Formula & Case & Functional & Remark & Result \\
\hline
hydrolysis of the Ga–N bond in the GaN cluster model GaCl2(H2O)-NH2 by H2O in aqueous solution & neat H₂O, hydrolytic route, 3 added explicit H₂O & PBE0-D3(BJ)/SMD//B3LYP-D4 & this method missed its lab check; the metal has fewer neighbors than in many solids, so may react far more easily than its film; the metal may hold too few waters; ωB97M-V's barriers on metals are below measured ones & ΔG‡ at 25 °C (maximum rise in G from the reactants or any prior minimum) 50.3 kJ/mol; log10 of the Eyring rate constant per bond (s⁻¹) in pure water at 25 °C 4.0 \\
aqueous cleavage of the Sn-O bond of Sn(OH)3-OGa(OH)2(H2O) (a cluster model of an oxide of In, Ga, Zn or Sn, such as IGZO or ITO) by HF with H3O⁺ & route starting with metal binding of the new group, in 1 M pre-associated etchant with 3 extra explicit solvent waters & LC-ωPBE-D3(BJ)/SMD//B3LYP-D4 & this method missed its lab check; the metal has fewer neighbors than in many solids, so may react far more easily than its film; the metal may hold too few waters; ωB97M-V's barriers on metals are below measured ones; forms with a further bridge, which can be much lower, were left out & ΔG‡ at 25 °C (maximum rise in G from the reactants or any prior minimum) 55.5 kJ/mol; lg(k/s⁻¹) per bond from Eyring theory at 25 °C and c(preassociated etchant) = 1 mol/L 3.1 \\
rupture of the Si–O bond of Si(OH)3-OSiH3 (a molecular model of SiO2) on attack by acetic acid in water & explicit solvation by 3 further H2O, 1 mol dm⁻³ etchant, associative mechanism as an alternative to the lowest route found & ωB97M-V/SMD//B3LYP-D4 & this method missed its lab check & ΔG‡ at 25 °C (maximum rise in G from the reactants or any prior minimum) 79.4 kJ/mol \\
the aqueous oxidation of the Si-H bond of Si-H at a corner of a ten-atom cage cut from silicon and capped with H, as on a (111) face (a cluster model of silicon) by H2O2 & 3 further explicit waters, etchant at 1 mol/L, multistep oxidation & PBE0-D3(BJ)/SMD//B3LYP-D4 & this method missed its lab check & ΔG‡ at 25 °C (maximum rise in G from the reactants or any prior minimum) 132.9 kJ/mol; lg(k/s⁻¹) per bond from Eyring theory at 25 °C and c(etchant) = 1 mol/L -10.5 \\